- Ru(CH2CHCHCH2)(PhEt) adsorbed on Ru(10-11), PhEt: ethylbenzene: r2SCAN+rVV10//rev-vdW-DF2 (remark: the same calculation in rev-vdW-DF2 missed its lab check on binding energies) adsorption Gibbs free energy ΔG_ads(T, p) at T = 200 °C and p = 10 Pa, harmonic approximation -4.39 eV, adsorption Gibbs free energy ΔG_ads(T, p) at T = 300 °C and p = 10 Pa, harmonic approximation -4.09 eV, adsorption Gibbs free energy ΔG_ads(T, p) at T = 400 °C and p = 10 Pa, harmonic approximation -3.79 eV